Simulation summary

- monoclinic HfO2(001) fluorinated with 7.6 bridging F per nm², then with O replaced by 2 F at a density of 0.9 per nm², recoil ejection of HfF3 from the surface, HfF3 with its shared ligands kicked outward normal to the surface, its Hf bonded to 4 surface O atoms and its F atoms making 3 bonds to surface Hf, Hf 2.30 Å under the uppermost atom, 1.06 nm², 0 K: r2SCAN molecular dynamics (remark: not checked against measurements; may be off, as the trajectory didn't conserve energy well) est. post-escape outward K.E. of HfF3O (recoil energy 23.94 eV) 0.01 eV